Computed values

| formula | space group | system | theory | remark | result |
|---|---|---|---|---|---|
| AlZr4As | P4/mcc | - | AM05 | - | DOS within ~0.4 eV of E_F 0.682 states/eV per atom |
| Nb2HfSb | Cmcm | - | MS0 | - | DOS within ~0.4 eV of E_F 0.687 states/eV per atom |
| Fe13Ge3 | Pm-3m | Sb substituting for Fe (site 4 of 4), 1 in 26 | DFT-r2SCAN | - | DOS within ~0.4 eV of E_F 0.576 states/eV per atom; spin polarization near the Fermi level -39.30 %; net μ_spin per cell 64.04 Bohr magnetons; largest single-site spin moment (m_max) 2.953 Bohr magnetons |
| GaAu6Mg5 | C2/m | neutral magnesium antisite on the gold site (next to 6 Au, 1 Ga and 7 Mg), 24-atom cell | DFT-r2SCAN | doubtful | DOS within ~0.4 eV of E_F 0.304 states/eV per atom |
| Mn3GeC | Pm-3m | tin dopant on a germanium site, 1 in 7 | mTASK | - | DOS within ~0.4 eV of E_F 0.485 states/eV per atom; spin polarization near the Fermi level -27.32 %; net μ_spin per cell 67.29 Bohr magnetons; largest single-site spin moment (m_max) 3.327 Bohr magnetons |
| Al4NiLa2Ge2 | I4/mmm | yttrium dopant on a lanthanum site, 1 in 8 | r²SCAN+rVV10 | - | DOS within ~0.4 eV of E_F 0.400 states/eV per atom |
| MoW2Ta | F-43m | neutral tantalum monovacancy, 32-atom cell | TM | - | DOS within ~0.4 eV of E_F 0.591 states/eV per atom |
| RuCo | P3m1 | - | PBEsol+SOC | - | DOS within ~0.4 eV of E_F 1.165 states/eV per atom; largest single-site spin moment (m_max) 1.493 Bohr magnetons; maximum absolute site-resolved orbital moment m_orb 0.080 Bohr magnetons |
| La2CuZnSi2 | P-6m2 | neutral Si-on-Cu antisite, 24-atom cell | AM05 | - | DOS within ~0.4 eV of E_F 0.580 states/eV per atom |
| NbHfCN | P4mm | - | r²SCAN+D3(BJ)-ATM | - | DOS within ~0.4 eV of E_F 0.334 states/eV per atom |
| AuAgTa16 | C2/m | - | BEEF-vdW | - | DOS within ~0.4 eV of E_F 0.881 states/eV per atom |
| V6GaNi | Pm-3 | - | DFT-PBEsol | - | DOS within ~0.4 eV of E_F 1.337 states/eV per atom; spin polarization near the Fermi level 3.84 %; largest single-site spin moment (m_max) 0.159 Bohr magnetons |
| V2MoGe6 | C222 | neutral V-on-Ge antisite (next to 5 Ge, 3 Mo and 2 V), 36-atom cell | DFT-PBEsol | - | DOS within ~0.4 eV of E_F 0.508 states/eV per atom |
| Ti5Nb3C8 | R3m | scandium dopant on a titanium site (site 4 of 5), 20% Sc | HSE12s | - | DOS within ~0.4 eV of E_F 0.190 states/eV per atom |
| Al2Fe5Si | Fmmm | - | DFT-PBEsol | doubtful: the average over energy may be far from the value at the Fermi level itself, and can even change the other way | DOS within ~0.4 eV of E_F 0.758 states/eV per atom |
| Pt7CaSr2Si2 | C2/m | barium dopant on a strontium site, 1 in 6 | DFT-r2SCAN | - | DOS within ~0.4 eV of E_F 0.335 states/eV per atom |
| BaMg6Al2 | P4/mmm | Au substituting for Mg (14-fold site), 8.33% Au | DFT-HSE06 | - | DOS within ~0.4 eV of E_F 0.382 states/eV per atom |
| Mo2TiWTe8 | P1 | neutral titanium antisite on the molybdenum site (site 1 of 2), 24-atom cell | DFT-HSE06 | - | DOS within ~0.4 eV of E_F 0.417 states/eV per atom |
| ScRhNi4 | F-43m | Pt substituting for Ni, 1 in 16 | MS-PBEl | - | DOS within ~0.4 eV of E_F 1.195 states/eV per atom; spin polarization near the Fermi level -34.19 %; net μ_spin per cell 9.023 Bohr magnetons; largest single-site spin moment (m_max) 0.538 Bohr magnetons |
| TiHf3Se6Te2 | P2/m | sulfur dopant on a tellurium site, 1 in 4 | OFR2 | doubtful: the cells may differ in a second way, such as a distortion that only some of them made, so their differences needn't come from the stated change | DOS within ~0.4 eV of E_F 0.233 states/eV per atom |
| AgAu3La4 | Pm | cadmium dopant on a silver site, 1 in 4 | vdW-DF-cx | - | DOS within ~0.4 eV of E_F 0.931 states/eV per atom |
| TaZr2Ge2 | P4/mbm | neutral germanium antisite on the zirconium site, 40-atom cell | DFT-HSE06 | - | DOS within ~0.4 eV of E_F 0.359 states/eV per atom |
| Mo2Nb5Ti5 | C2/m | neutral titanium monovacancy (next to 6 Mo, 6 Nb and 2 Ti), 36-atom cell | DFT-r2SCAN | - | DOS within ~0.4 eV of E_F 1.359 states/eV per atom |
| Mn3Cu4Ge2 | P-62m | As substituting for Ge, 1 in 6 | DFT-r2SCAN | - | DOS within ~0.4 eV of E_F 0.333 states/eV per atom; spin polarization near the Fermi level -8.95 %; largest single-site spin moment (m_max) 3.769 Bohr magnetons |